{"compound": "Ba-Sc-Ir compound BaSc4Ir4", "space_group": "P4/nmm, tetragonal", "system": "(001) slab", "method": "r2SCAN", "work function [eV]": 2.14}
{"compound": "Mg8ScZr7N16", "space_group": "P-42m", "method": "r2SCAN", "mean atomic volume [Å³/atom]": 11.4}
{"compound": "Tc2Mo4K3Sb3Se3", "space_group": "Amm2, orthorhombic", "method": "r2SCAN+rVV10", "mean atomic volume [Å³/atom]": 28.6}
{"compound": "Ag3SiO4", "space_group": "P-43n, cubic", "method": "r2SCAN", "bulk modulus [GPa]": 110}
{"compound": "Al5LiSb5I", "space_group": "Pmn2_1, orthorhombic", "method": "r2SCAN+rVV10", "enthalpy of formation [eV/atom]": -0.38}
{"compound": "platinum scandium oxide PtScO2", "space_group": "R-3m, rhombohedral", "method": "r2SCAN", "density ρ [g/cm^3]": 8.78, "formation energy ΔEcp relative to the most competing phases [meV atom⁻¹]": 175, "E_coh per atom [eV/atom]": 6.22, "N(EF) [per eV per atom]": 0.11}
{"compound": "Y2Zn6Th2O6S7", "space_group": "P-4m2", "method": "r2SCAN", "density ρ [g/cm^3]": 5.33, "formation energy ΔEcp relative to the most competing phases [meV atom⁻¹]": 42, "E_coh per atom [eV/atom]": 5.21}
{"compound": "Hf-Ni-Pt compound HfNi2Pt", "space_group": "Cmcm, orthorhombic", "method": "r2SCAN", "mean atomic volume [Å³/atom]": 13.8}
{"compound": "GaMgBaLiSiN4", "space_group": "P4_2, tetragonal", "method": "r2SCAN+rVV10", "net magnetization [μB/atom]": 0.00}
{"compound": "Rb2ThTi2O7", "space_group": "I4/mmm", "method": "r2SCAN", "calculated band gap [eV]": 2.67}
{"compound": "(NH4)6Tl3Mg8RuF27", "space_group": "P1", "method": "HSE06", "calculated E_gap with SO coupling [eV]": 4.00, "density ρ [g/cm^3]": 4.10, "formation energy ΔEcp relative to the most competing phases [meV atom⁻¹]": 42}
{"compound": "Ti2CO", "space_group": "P4/nmm", "method": "r2SCAN", "shear modulus of elasticity [GPa]": 135, "Young modulus [GPa]": 339}
{"compound": "Y-Mn-Al compound YMn4Al8", "space_group": "I4/mmm, tetragonal", "method": "r2SCAN", "density ρ [g/cm^3]": 4.33, "formation energy ΔEcp relative to the most competing phases [meV atom⁻¹]": -9, "E_coh per atom [eV/atom]": 3.89, "N(EF) [per eV per atom]": 0.30}
{"compound": "Li4MgO3", "space_group": "Pbcn", "system": "(100) surface", "method": "RPBE", "remark": "on (100), nearest to Li and O", "RPBE activation energy for H2 dissociation from the gas phase [eV]": 0.33, "ETS for H2 dissociation in RPBE [eV]": 0.33}
{"compound": "TiGe2O6", "space_group": "P42/mnm", "method": "HSE06", "calculated band gap [eV]": 3.27}
{"compound": "Ag8Cu8AuAl15S32", "space_group": "P-4", "method": "r2SCANh", "mean atomic volume [Å³/atom]": 19.8}
{"compound": "GeAs", "space_group": "R-3, rhombohedral", "method": "r2SCAN", "enthalpy of formation [eV/atom]": -0.04}
{"compound": "rock-salt MgS", "system": "Cu at the Mg position (Cu_Mg)", "method": "r2SCAN, against HSE06's band edges", "donor level below the CBM [eV]": 3.09, "acceptor level position above Ev [eV]": 1.56, "deepest-level depth for Cu [eV]": 1.56}
{"compound": "Ca3La2Ge5", "space_group": "Cmcm", "method": "r2SCAN", "mean atomic volume [Å³/atom]": 25.7}
{"compound": "calcium scandium osmium oxide Ca2ScOsO6", "space_group": "P2_1/c, monoclinic", "method": "r2SCAN", "density ρ [g/cm^3]": 5.73, "formation energy ΔEcp relative to the most competing phases [meV atom⁻¹]": -36, "E_coh per atom [eV/atom]": 6.12}
{"compound": "palladium oxide PdO2", "space_group": "Pa-3, cubic", "method": "r2SCAN", "net magnetization [μB/atom]": 0.00}
{"compound": "ordered AcSb0.5P0.5(10-12) surface", "space_group": "P6_3/mmc, hexagonal", "method": "r2SCAN+rVV10", "surface energy γ [J m⁻²]": 1.00}
{"compound": "Mg3HfTa6O20", "space_group": "Cmmm", "method": "HSE06", "mean atomic volume [Å³/atom]": 11.5}
{"compound": "cesium vanadium oxide CsV3O6", "space_group": "P2_1/m, monoclinic", "method": "r2SCAN", "enthalpy of formation [eV/atom]": -2.55}